a collision-limit estimate on PBE0-D3(BJ) run on gas-phase reaction TeMe(OSiMe3) → TeMe + OSiMe3 (remark: not checked against measurements; spin-orbit coupling is treated only roughly) finished: log10 of an upper bound on the high-pressure rate constant in s⁻¹ (200 °C) = -10.2, log10 of an upper bound on the high-pressure rate constant in s⁻¹ (300 °C) = -5.1, log10 of an upper bound on the high-pressure rate constant in s⁻¹ (400 °C) = -1.6